Computed values

Compound	Space group	Case	Method	Remark	Result
one manganese atom on an unsupported hexagonal BN monolayer with a 21.8° tilt boundary of five- and seven-membered rings, with B-B bonds	-	-	r2SCAN+rVV10	this method missed its lab check	binding energy (at its deepest site, against the free atom, positive if bound) 0.52 eV; energy relative to the free atom (at the transition state for passing through) 2.01 eV; energy relative to bulk Mn (at its deepest site) 2.93 eV; energy relative to bulk Mn (at the transition state for passing through) 5.47 eV; energy relative to an adatom on the pristine sheet (at its deepest site) -0.35 eV; energy relative to an adatom on the pristine sheet (at the transition state for passing through) 2.18 eV
Cu (copper)	Fm-3m	Mn_Cu-N_i pair, 108-site cell, d_pair = 1.85 Å, 4 host neighbors in common, CN(N–Cu) = 5	PBEsol on rescaled r2SCAN geometries	not checked against measurements	binding energy (positive if they attract) 0.801 eV
single Al atom on freestanding pristine monolayer 1T-HfSe2	-	-	RPBE on r2SCAN+rVV10 geometries	the same calculation in r2SCAN+rVV10 missed its lab check	binding energy (at its deepest site, against the free atom, positive if bound) 1.98 eV
Ir (iridium)	Fm-3m	Cu_Ir-C_i pair, 108-site cell, d_pair = 2.04 Å, 4 host neighbors in common, CN(C–Ir) = 5	r²SCAN	not checked against measurements	binding energy (positive if they attract) 0.429 eV